Computed values

Calculations on GaAlAs2 (Cm) (+1.6% biaxial strain in the (100) plane, other dimensions held) with PBEsol (remark: doubtful) yield an energy relative to the unstrained cell of 6.211 meV/atom.
With PBE, we obtain for ordered SnS₀.₅Se₀.₂₅Te₀.₂₅ (C2/m) (+1% biaxial strain in the (100) plane) an energy relative to the unstrained cell of 1.218 meV/atom and a mean in-plane stress, positive in tension of 0.697 GPa.
Calculations on ordered BaCuP₀.₅Sb₀.₅ (P-6m2) (+3% biaxial strain in the (0001) plane, other dimensions held) with PET-OMAD-S (machine-learned potential) yield an energy relative to the unstrained cell of 18.29 meV/atom and a mean in-plane stress, positive in tension of 3.610 GPa.
Calculations on 4H-SiC (P63mc) (-0.5% uniaxial strain along [0001]) with PET-OMat-S (machine-learned potential) yield an energy relative to the unstrained cell of 0.446 meV/atom and a uniaxial stress, positive in tension of -2.701 GPa.
With PBEsol, we obtain for ZnSiPAs (R3m) (-3% biaxial strain in the (0001) plane) (remark: doubtful: it includes the strain energy of another functional's geometry) an energy relative to the unstrained cell of 1.941 meV/atom.
Calculations on ordered Ge₀.₅Si₀.₅O₂ (Cmmm) (+2.4% uniaxial strain along [100], other dimensions held) with PBEsol yield an energy relative to the unstrained cell of 8.038 meV/atom and a uniaxial stress, positive in tension of 12.01 GPa.
Calculations on ordered Ba₀.₅Sr₀.₅ZrO₃ (Fm-3m) (-2.4% biaxial strain in the (001) plane, other dimensions held) with rigid-ion Morse (force field) yield an energy relative to the unstrained cell of 27.02 meV/atom and a mean in-plane stress, positive in tension of -13.34 GPa.
Calculations on ordered Hf₀.₅Zr₀.₅GeO₄ (P422) (+2.4% biaxial strain in the (001) plane) with PBEsol yield an energy relative to the unstrained cell of 15.25 meV/atom and a mean in-plane stress, positive in tension of 10.02 GPa.
Calculations on ordered BaZr₀.₅Ti₀.₅O₃ (P4/mmm) (-1.2% biaxial strain in the (001) plane) with HSE06 (remark: doubtful: it includes the strain energy of another functional's geometry) yield an energy relative to the unstrained cell of 7.290 meV/atom.
With r2SCAN, we obtain for Tl₂CO₃ (C2/m) (+4.5% biaxial strain in the (010) plane, other dimensions held) an energy relative to the unstrained cell of 10.26 meV/atom and a mean in-plane stress, positive in tension of 2.101 GPa.
Calculations on D019 Ti₃Ga (P6₃/mmc) (+0.75% biaxial strain in the (0001) plane) with PET-OMat-S (machine-learned potential) yield an energy relative to the unstrained cell of 0.637 meV/atom and a mean in-plane stress, positive in tension of 1.010 GPa.
With r2SCAN, we obtain for Cu₂Ti₃TeP₆O₂₄ (R3) (+3% biaxial strain in the (0001) plane, other dimensions held) an energy relative to the unstrained cell of 18.80 meV/atom and a mean in-plane stress, positive in tension of 7.451 GPa.
With PBE, we obtain for B₆N₅P (Cm) (-1.2% biaxial strain in the (001) plane) an energy relative to the unstrained cell of 4.876 meV/atom and a mean in-plane stress, positive in tension of -9.289 GPa.
Calculations on zinc-blende SiGe (F-43m) (+2.4% biaxial strain in the (110) plane) with GFN1-xTB (tight binding) yield an energy relative to the unstrained cell of 11.92 meV/atom and a mean in-plane stress, positive in tension of 3.310 GPa.
With PBEsol, we obtain for rutile SnO2 (P42/mnm) (-2% uniaxial strain along [001]) an energy relative to the unstrained cell of 4.852 meV/atom and a uniaxial stress, positive in tension of -6.285 GPa.
With PET-OMat-S+D3(BJ) (machine-learned potential), we obtain for SnSSe (C2/m) (-0.75% uniaxial strain along [010]) an energy relative to the unstrained cell of 0.398 meV/atom and a uniaxial stress, positive in tension of -0.710 GPa.
Calculations on Li₃Ag₃Sn₂ (R3m) (+0.5% uniaxial strain along [1-100]) with CHGNet 0.3.0 (machine-learned potential) yield an energy relative to the unstrained cell of -0.509 meV/atom and a uniaxial stress, positive in tension of -1.140 GPa.
With PBE+D3, we obtain for In3GaP4 (P-4m2) (+0.8% biaxial strain in the (001) plane) an energy relative to the unstrained cell of 0.764 meV/atom and a mean in-plane stress, positive in tension of 0.730 GPa.
Calculations on zircon-type HfSiO₄ (+2.25% shear strain between [100] and [001]) with r2SCAN yield an energy relative to the unstrained cell of 1.981 meV/atom and a shear stress of 2.616 GPa.
With r2SCAN, we obtain for Au2Pb (Fd-3m) (+1% biaxial strain in the (001) plane) an energy relative to the unstrained cell of 1.478 meV/atom and a mean in-plane stress, positive in tension of 0.930 GPa.
With PBE, we obtain for SrCaNCl (R3m) (+2.4% biaxial strain in the (0001) plane) an energy relative to the unstrained cell of 9.121 meV/atom and a mean in-plane stress, positive in tension of 2.759 GPa.
Calculations on LaPt₅ (P6/mmm) (+3.6% shear strain between [1-100] and [11-20]) with PBE yield an energy relative to the unstrained cell of 4.789 meV/atom and a shear stress of 2.262 GPa.
Calculations on ordered PbSe₀.₅Te₀.₅ (R-3m) (-1% biaxial strain in the (0001) plane) with PBE yield an energy relative to the unstrained cell of 1.384 meV/atom and a mean in-plane stress, positive in tension of -0.651 GPa.
With PBE, we obtain for Ta₄Ru₂C₃N₃ (P-62m) (-1.5% biaxial strain in the (10-10) plane) an energy relative to the unstrained cell of 10.18 meV/atom and a mean in-plane stress, positive in tension of -10.56 GPa.